First-principles data

* the aqueous cleavage of the Si-N bond of Si(OH)3-NH2 (a cluster model of silicon nitride) by NH3, 3 further explicit waters, etchant at 1 mol/L, associative path: B3LYP-D4/C-PCM (remark: this method missed its lab check; ωB97M-V's Si-N barriers are far below those from measured etch rates) Gibbs free energy at 25 °C of the upper point relative to the lower point (points taken from the ωB97M-V barrier) 45.8 kJ mol⁻¹
* Si-O bond-breaking step in wet etching of Zr silicate by aqueous H₃PO₄ (cluster model SiF₃-OZr(OH)₃), 3 further explicit waters, etchant at 1 mol/L, associative path: B3LYP-D4/C-PCM (remark: this method missed its lab check; rough, as its top isn't a saddle; the metal has fewer neighbors than in many solids, so may react far more easily than its film; the metal may hold too few waters; forms with a further bridge, which can be much lower, were left out) Gibbs free energy at 25 °C of the upper point relative to the lower point (points taken from the ωB97M-V barrier) 64.7 kJ mol⁻¹
* F⁻-mediated splitting of AlF₂(H₂O)-NHAl(OH)₂(H₂O) (AlN model cluster) at its Al–N bond under aqueous conditions, 3 further explicit waters, etchant at 1 mol/L, a path on which the metal first binds the new group: B3LYP-D4/C-PCM (remark: this method missed its lab check; the metal has fewer neighbors than in many solids, so may react far more easily than its film; the metal may hold too few waters; ωB97M-V's barriers on metals are below measured ones; forms with a further bridge, which can be much lower, were left out) Gibbs free energy at 25 °C of the upper point relative to the lower point (points taken from the ωB97M-V barrier) 40.8 kJ mol⁻¹
* F⁻-induced Si–C bond rupture in SiF₃-C(SiH₃)₃ (a molecular model of SiC or SiCO) in aqueous media, 3 further explicit waters, etchant at 1 mol/L, associative path: B3LYP-D4/C-PCM (remark: this method missed its lab check; rough, as its top isn't a saddle) Gibbs free energy at 25 °C of the upper point relative to the lower point (points taken from the ωB97M-V barrier) 107.5 kJ mol⁻¹
* H₃PO₄ attack on a Cd(OH)(H₂O)₂-SeH cluster representing CdSe with Cd–Se bond rupture in aqueous medium, 3 further explicit waters, etchant at 1 mol/L, direct path with no adduct: B3LYP-D4/C-PCM (remark: this method missed its lab check; the metal has fewer neighbors than in many solids, so may react far more easily than its film; the metal may hold too few waters; ωB97M-V's barriers on metals are below measured ones) Gibbs free energy at 25 °C of the upper point relative to the lower point (points taken from the ωB97M-V barrier) 62.3 kJ mol⁻¹
* Y–O cleavage reaction Y(OH)₂(H₂O)–OSi(OH)₃ + HF + H₃O⁺ in water (yttrium silicate cluster model), 3 further explicit waters, etchant at 1 mol/L, its parts already together, a path on which the metal first binds the new group: B3LYP-D4/C-PCM (remark: this method missed its lab check; the metal has fewer neighbors than in many solids, so may react far more easily than its film; the metal may hold too few waters; ωB97M-V's barriers on metals are below measured ones; forms with a further bridge, which can be much lower, were left out) Gibbs free energy at 25 °C of the upper point relative to the lower point (points taken from the ωB97M-V barrier) 43.1 kJ mol⁻¹
* aqueous cleavage of the Ge-Ge bond of Ge(OGeH3)3-GeH3 (a cluster model of germanium under its native oxide) by F⁻, 3 further explicit waters, etchant at 1 mol/L, associative path: B3LYP-D4/C-PCM (remark: this method missed its lab check; rough, as its top isn't a saddle; ωB97M-V's barriers for Ge and SiGe are far above those from measured etch rates) Gibbs free energy at 25 °C of the upper point relative to the lower point (points taken from the ωB97M-V barrier) 155.8 kJ mol⁻¹
* BN cluster model B(NH₂)₂–NHB(NH₂)₂ undergoing B–N bond cleavage by HF₂⁻ (aq), 3 further explicit waters, etchant at 1 mol/L, associative path: B3LYP-D4/C-PCM (remark: this method missed its lab check) Gibbs free energy at 25 °C of the upper point relative to the lower point (points taken from the ωB97M-V barrier) 60.8 kJ mol⁻¹